1. KHgS (C2/m), (001) surface, 21.3 Å film: optB88-vdW (remark: doubtful: it includes the strain energy of another functional's geometry) surface energy 0.29 J/m2
2. HfSc4N4 (R-3m, no. 166), (10-11) facet, 11.0 Å thick layer: optB88-vdW (remark: doubtful: it includes the strain energy of another functional's geometry) surface energy 2.56 J/m2
3. Co4Ir3 (R-3m, no. 166), (11-20) facet, 5.2 Å thick layer: DFT (PBEsol) net moment 1.06 μB/atom
4. CoRuHfSc (P4mm, no. 99), Nb(Hf), 1-in-8 replacement: DFT (PBEsol) density of states within about 0.4 eV of the Fermi level 0.495 states/eV per atom, net spin moment of the cell 0.000 μB, largest spin moment on one atom 0.000 μB
5. Ga3PdCa3Ge2 (P-62m, no. 189), (10-10) facet, 17.9 Å thick layer: DFT (PBEsol) work function 3.11 eV
6. HgCd4S2Se3 (R3m, no. 160): DFT (PBEsol) bulk modulus 55 GPa
7. PdLa2As (Cmcm, no. 63), (110) facet, 8.1 Å thick layer: v2-sregTM density of states within about 0.2 eV of the Fermi level 0.772 states/eV per atom
8. NiMgSi (P4/nmm, no. 129), (100) facet, 9.6 Å thick layer: WC calculated band gap 0.00 eV